Computed values

| crystal | space group | theory | formation energy referenced to the I4mm phases of EuPtGa3 and EuPtAl3 [meV/atom] |
|---|---|---|---|
| EuPtAl2Ga | Fmm2 | MACE-MPA-0 (machine-learned potential) | -53.77 |